First-principles data

We ran DFT-r2SCAN on CrFeAlSb (P2<sub>1</sub>) (remark: doubtful: the average over energy may be far from the value at the Fermi level itself, and can even change the other way) and found that its density of states within about 0.2 eV of the Fermi energy is 0.501 states/eV per atom and its spin polarization near E<sub>F</sub> is -19.30 %. We ran DFT (LDA) on ordered BiTe<sub>0.25</sub>Se<sub>0.75</sub> (R-3m) (+2% biaxial strain in the (0001) plane, other dimensions held) and found that its density of states within about 0.2 eV of the Fermi energy is 0.559 states/eV per atom, its E<sub>strain</sub> is 11.22 meV per atom and its average in-plane stress (tensile positive) is 3.035 GPa. We ran optB88-vdW on InSbS<sub>4</sub> (Cmmm) (at 4 GPa) (remark: doubtful) and found that its density of states within about 0.2 eV of the Fermi energy is 0.173 states/eV per atom. We ran DFT-PBEsol on NbMoN<sub>2</sub> (P-3m1) and found that its density of states within about 0.2 eV of the Fermi energy is 0.401 states/eV per atom and its Fermi velocity averaged over the Fermi surface is 5.993 10⁵ m/s.